With rev-vdW-DF2, we obtain for SiH$_3$OC(CF$_3$)(CHC(CF$_3$)(O))* on Rh(100) (remark: some starts fell apart, so it may be short-lived) a shortest bond from adsorbate O to surface Rh of 2.03 Å, a shortest bond from adsorbate C to surface Rh of 2.07 Å, a longest O-C bond length within the adsorbate of 1.41 Å, a longest C-C bond length within the adsorbate of 1.53 Å, a O-Si bond length within the adsorbate of 1.73 Å and a longest Si-H bond length within the adsorbate of 1.49 Å.